Calculated properties

Al2 Au1 Zr1(010) surface [Cmcm], 15.3 Å thick film by r2SCAN+SOC → electron work function 3.74 eV
In2 Rh2 Sn1, slab cut parallel to the (10-10) plane, ~8 Å thick, indexed on the ordered crystal's axes, outermost In replaced by Ga by HSEsol+SOC → electron work function 4.63 eV
Hf3 O1(11-20) surface [P6322], 8.3 Å thick film by r2SCAN → electron work function 3.50 eV
Nb1 P1 Ta2, slab cut parallel to the (010) plane, ~14 Å thick, indexed on the ordered crystal's axes, outermost Nb replaced by Mo by PBEsol → electron work function 4.73 eV